DFT (PBEsol) predicts that Mo₂Co (Fm-3m) has an average DOS within approximately ±0.2 eV of the Fermi level of 1.252 states/eV per atom and an average vF of 3.437 10⁵ m/s.

DFT-LDA gives YNi₄B (P6/mmm) (+1.2% equibiaxial strain in (10-10)) a cell volume per atom of 11.7 Å³/atom.

DFT (PBEsol) predicts that Fe₃PdN (Pm-3m) (+1.5% equibiaxial strain in (001)) has a cell volume per atom of 11.2 Å³/atom.

DFT (PBEsol) gives GaBSb₂ (P3m1) a density of 5.913 g/cm^3, an average nearest-neighbor distance of 2.395 Å, a length of lattice vector a of 3.965 Å, a lattice parameter c of 13.37 Å and an average distance from the Sb site to its first coordination shell of 2.443 Å.

r2SCAN meta-GGA predicts that tantalum trialuminide (TaAl₃) (Cmmm) has a density of 6.731 g/cm^3, an average nearest-neighbor distance of 2.726 Å, a length of lattice vector a of 5.452 Å, a b-axis lattice constant of 8.308 Å, a lattice parameter c of 2.853 Å and a mean Ta-site bond distance (CN = 12) of 2.840 Å. Experimentally, TaAl3 (I4/mmm) has a density of 7.02 g/cm³ (298 K).

DFT (PBE) gives Nb2CN (P4/nmm) a cell volume per atom of 11.0 Å³/atom.

DFT (PBEsol) gives IrCoNi₂Si₄ (Pm) (ε_biax = +2.4% in the (001) plane, all other strains zero) an average DOS within approximately ±0.2 eV of the Fermi level of 0.364 states/eV per atom, an energy relative to the unstrained structure of 19.25 meV atom⁻¹ and an avg. in-plane stress (+ = tension) of 9.980 GPa.

DFT (PBEsol) gives niobium disilicide (NbSi₂) (Cmcm) (lattice fixed to that of ZrSi₂) an average DOS within approximately ±0.2 eV of the Fermi level of 0.473 states/eV per atom.